gas-phase ion-pair formation e⁻ + CrCp(OH) → CrCp⁺ + OH⁻ + e⁻ by r2SCAN-D4//ωB97X-D3(BJ) (remark: not checked against measurements) -> thermochemical threshold Eth(0 K) 9.16 eV
bare (0001) surface of α-Al₂O₃, surface Al atom (bonded to 3 O, and to P of the adsorbate; 0.2 Å above the adsorbate-free surface's top heavy atom) beside intact adsorbed PCl3, surface concentration Γ = 0.73 nm⁻² by PBEsol ΔSCF on r2SCAN+rVV10 geometries (remark: its lab check passed, but had no case like this; its calibration, in a metal, may not carry over; at best metastable, as a reacted form is lower) -> Al 2p3/2 BE (vs. E_vac of the adsorbate-free surface, one-point calibration to experiment) 78.33 eV
bare rutile SnO2(110), ordered monolayer of the phosphonic acid C6H7O3P (R-PO(OH)2 → RPO3H* + H*, R = phenyl, H* on a surface anion), 2.33 molecules per nm², 1 per cell by rev-vdW-DF2 (remark: this kind of calculation missed its lab check; sensitive to the slab's thickness; protons moved, so the layer isn't quite the equation's product) -> ML thickness (top atom of uncoated substrate to top atom of film, leaving out H) 5.4 Å
fully strained Al₀.₂₅Ga₀.₇₅N on (0001) GaN, N atom (bonded to 4 Ga at 1.86 to 2.01 Å; 3.2 Å from the defect's centre; 3.5 Å into the GaN from the interface at the N face (000-1) of GaN) at an N vacancy (charge +3; 3.6 Å into the GaN from the interface at the N face (000-1) of GaN) in a stack by DFT-HSE06 (remark: one small model of the interface; the alloy is an ordered stand-in) -> net charge on N from ground-state IAO population analysis -0.84 e
product complex (PC) for the ligand exchange InCl₃(g) + Ga(CH₃)₃(g) → In(CH₃)Cl₂(g) + Ga(CH₃)₂Cl(g), singlet state by r2SCAN-D4//ωB97X-D3(BJ) (remark: not checked against measurements) -> H − H(separated reactants) at 298 K -171.3 kJ mol⁻¹
amorphous phase of In-Ga-Zn-O with 2:3:1 cation stoichiometry, Ga atom (neighbours O at 1.83, 1.87, 1.93, 2.03 and 2.09 Å; nearest metal Ga at 3.01 Å; 2.85 Å from the defect) at interstitial H (charge +1; as a hydroxyl; nearest metals Ga at 2.6 Å, Ga at 2.6 Å, In at 2.7 Å, Zn at 2.8 Å and Ga at 2.8 Å) by LAK on r2SCAN geometries (remark: such values missed their lab check; a learned potential made the glass; includes a lasting rearrangement of the glass) -> C_Q(⁷¹Ga) 15.6 MHz, quadrupole asymmetry parameter η 0.76
Ta-doped Σ5 (001) twist grain boundary of fcc Cu, solute coverage 1.56 atoms/nm² by DFT-PBEsol (remark: the same calculation in r2SCAN missed its lab check) -> E_seg at the most stable site (reference: most stable site in bulk Cu, negative = bound) -0.49 eV
HfZrO₄ in Pc, no. 7, Hᵢ-W_Hf complex, M_tot = 2 μ_B at q = -1, M_tot = 1 μ_B at q = -2, metastable state at q = -2 by DFT-r2SCAN (remark: such barriers missed their lab check, and real ones can be far lower) -> classical barrier for electron capture at charge state -1 (configuration-coordinate diagram) 0.07 eV
C in Fd-3m, Al on C's site next to interstitial C, charge -2, spin 1/2, about Cs symmetry, nucleus: C with 4 C at 1.39 to 1.55 Å, 1.39 Å from the atom with the most spin by r2SCAN on HSE06 geometries (remark: in a test radical the isotropic part was over 25% off the all-electron value) -> isotropic HFCC for ¹³C -23.0 MHz, b(¹³C) (where A∥ = a + 2b) -1.56 MHz
GaN, Mn_Ga-F_N complex, charge +1, spin 5/2, about Cs symmetry, nucleus: Ga with 4 N at 1.90 to 1.96 Å, 3.24 Å from the atom with the most spin by DFT-HSE06 (remark: the isotropic part lacks core polarization) -> gallium-69 contact hyperfine constant 9.31 MHz, b(⁶⁹Ga) (axial hf term, A∥ = a + 2b) 0.75 MHz
AlN, Li_Al-Ga_Al complex, q = -2 by DFT-r2SCAN -> q_Bader(N) for one atom 1.2 Å from the defect center -2.13 e, q_Bader(N) for one atom 2.1 Å from the defect center -2.22 e, mean QTAIM charge q(N) of 2 atoms 2.6 Å from the centre of the defect -2.37 e, mean QTAIM charge q(Al) of 4 atoms 2.7 Å from the centre of the defect 2.41 e, mean QTAIM charge q(N) of 2 atoms 3.1 Å from the centre of the defect -2.23 e, q_Bader(N) for one atom 3.4 Å from the defect center -2.37 e
Zr₁/h-BN monolayer (single adatom) by DFT-PBEsol (remark: the same calculation in r2SCAN+rVV10 missed its lab check on metal adatoms; a closer site of lower spin may have been missed) -> adatom adsorption energy, E_ads = E(slab+atom) − E(slab) − E(atom) -1.370 eV
bare tetragonal SrTiO3(001), TiO2-ended, ordered monolayer of the alcohol C8H18O (R-OH → RO* + H*, R = octyl, H* on a surface anion), 3.3 molecules per nm², 1 per cell by rev-vdW-DF2 (remark: not checked against measurements) -> per-molecule reaction energy ΔEr (from the uncoated surface and gaseous reactant, ΔEr < 0 favorable) -2.00 eV, area-normalised energy of reaction between the uncoated substrate and the vapour (negative when exothermic) -6.6 eV/nm²
TiO2 in I41/amd, (110) surface, anatase structure, 16.0 Å slab, relaxed in the 1×1 cell, cut between atomic planes 1.34 Å apart, with Ti and O outermost on both sides, for the Ti atom 0.95 Å below the outermost atom by DFT-r2SCAN (remark: may depend on the slab's thickness; the clean faces are a reconstruction, which may need heat to form) -> atomic displacement along the outward surface normal from the bulk-truncated position 0.26 Å, in-plane shift Δr∥ from the bulk lattice site 1.54 Å, Bader effective charge Q 2.28 e, nearest Ti–O separation 1.803 Å
amorphous In-Ga-Zn oxide (In:Ga:Zn = 4:1:1), O atom (bonded to 3 In and 1 Zn; 3.57 Å from the defect) at interstitial H (charge +1; as a hydroxyl; nearest metals In at 2.5 Å, In at 2.5 Å, In at 2.8 Å, In at 3.0 Å and In at 3.3 Å) by DFT-r2SCAN (remark: not checked against measurements; a learned potential made the glass; without the cell's charged background, about 0.2 eV higher per unit of positive charge; with the core hole its sign may differ) -> ΔEB(O 1s, initial state) with respect to the pristine-film O average 0.31 eV, initial-state ΔBE(O 1s) vs. the same atom without the defect 0.10 eV
clean monoclinic ZrO₂(-111) slab, surface Zr atom (bonded to 6 O, and to F of the adsorbate; 0.8 Å below the adsorbate-free surface's top heavy atom) beside intact adsorbed HF, surface concentration Γ = 0.75 nm⁻² by r2SCAN ΔSCF on r2SCAN+rVV10 geometries (remark: its lab check passed, but had no case like this; its calibration, in a metal, may not carry over; at best metastable, as a reacted form is lower; less sure for a transition metal in a compound) -> Zr 3d5/2 BE (vs. E_vac of the adsorbate-free surface, one-point calibration to experiment) 186.81 eV
bare Si(100), with buckled dimers (p(2×2)), O atom (bonded to H and C) of intact adsorbed phenol, coverage 0.85 per nm² by r2SCAN on r2SCAN+rVV10 geometries -> Bader effective charge of oxygen in the ground state -1.22 e, final-state partial charge on O from Bader analysis, including the charge of the core hole -0.77 e, gain in QTAIM electron population of the adsorbate due to the core hole (exaggerates the charge transfer) 0.27
clean Ru(0001), band of the rock of CH3 bonded to C (mixed with the wag of CH2 bonded to C and Zn; the 2nd highest in wavenumber of 4 such; one mode per cell) at the reacting site after the step ZnEt2 → ZnEt* + Et*, cell covering 1.0 square nanometres by DFT-PBEsol (remark: not checked against measurements; the product may have lower forms) -> out-of-plane IR intensity per cell 45 km/mol
single Ru atom adsorbed on monolayer 1T-HfSe₂ by HSE06+D3(BJ)//r2SCAN+rVV10 (remark: the same calculation in r2SCAN+rVV10 missed its lab check on metal adatoms) -> adatom adsorption energy, E_ads = E(slab+atom) − E(slab) − E(atom) -4.094 eV
GaAs, V_As-Si_As complex, charge +1, spin 1/2, about Cs symmetry, nucleus: Ga with 4 As at 2.45 to 2.47 Å, 4.02 Å from the atom with the most spin, mean of 2 alike by DD-PBE0 on HSE06 geometries (remark: this charge is never the stable one; the isotropic part lacks core polarization) -> gallium-69 contact hyperfine constant 46.9 MHz, b(⁶⁹Ga) (axial hf term, A∥ = a + 2b) 3.95 MHz
amorphous In-Ga mixed oxide with a molar In-to-Ga ratio of 1:5, O atom (bonded to 3 Ga; 3.78 Å from the defect) at an O vacancy holding two H (charge +2; as one H on metal and a hydroxyl; the missing O was bonded to 3 Ga; nearest metals Ga at 1.9 Å, Ga at 2.2 Å, Ga at 2.3 Å, In at 3.5 Å and Ga at 3.7 Å) by DFT-r2SCAN (remark: not checked against measurements; a learned potential made the glass; without the cell's charged background, about 0.2 eV higher per unit of positive charge; with the core hole its sign may differ) -> ΔEB(O 1s, initial state) with respect to the pristine-film O average 0.54 eV, initial-state ΔBE(O 1s) vs. the same atom without the defect 0.09 eV
Si–O bond-breaking reaction of SiF₃-OGa(OH)₂(H₂O) (a molecular model of gallium silicate) with HF and H₃O⁺ acting together in water, explicit solvation by 3 extra waters, 1 molar etchant in preassociated form, associative channel by ωB97M-V/SMD//B3LYP-D4 (remark: this method missed its lab check; the metal has fewer neighbors than in many solids, so may react far more easily than its film; the metal may hold too few waters; forms with a further bridge, which can be much lower, were left out) -> activation free energy at 25 °C (largest rise from the reactants or any earlier minimum) 39.5 kJ mol⁻¹, log10(k_Eyring/s⁻¹) per bond at 25 °C with 1 mol/L pre-associated etchant 5.9
amorphous In-Zn mixed oxide with a molar In-to-Zn ratio of 1:5, O atom (bonded to 2 In and 2 Zn; 2.90 Å from the defect) at an O vacancy holding one H (charge +1; as H on metal; the missing O was bonded to 4 Zn; nearest metals Zn at 1.9 Å, Zn at 2.0 Å, Zn at 2.0 Å, Zn at 2.6 Å and In at 3.0 Å) by DFT-r2SCAN (remark: not checked against measurements; a learned potential made the glass; without the cell's charged background, about 0.2 eV higher per unit of positive charge; with the core hole its sign may differ) -> ΔEB(O 1s, initial state) with respect to the pristine-film O average 0.18 eV, initial-state ΔBE(O 1s) vs. the same atom without the defect 0.23 eV
hydroxylated (101) face of α-cristobalite SiO₂ with 4.9 OH nm⁻² present as single silanols, band of the O-H stretch of weakly hydrogen-bonded OH bonded to Si (the lower in wavenumber of 2 such; 2 modes per cell) at the reacting site before the step O-H* + HfCp(NMe2)3 → O-Hf(C5H5)(NMe2)2* + HNMe2, cell covering 1.6 square nanometres by rev-vdW-DF2 (remark: such values missed their lab check in r2SCAN+rVV10) -> harmonic vibrational frequency (intensity-weighted average) 3539 cm⁻¹